We ran rev-vdW-DF2 on a single Al dopant replacing a host atom 3.6 Å under the Cu(100) surface and found that its height of Al above the clean surface's top atoms is -3.52 Å, its displacement of Al from the lattice site is 0.04 Å, its distance from Al to the nearest Cu is 2.56 Å, its Bader charge of Al is 1.54 e and its largest displacement of a host atom is 0.08 Å.
When Al-doped Rh(111) (one substitutional Al in the topmost layer) is calculated with rev-vdW-DF2, the height of Al above the clean surface's top atoms is 0.04 Å, the displacement of Al from the lattice site is 0.04 Å, the distance from Al to the nearest Rh is 2.68 Å, the Bader charge of Al is 1.62 e and the largest displacement of a host atom is 0.02 Å.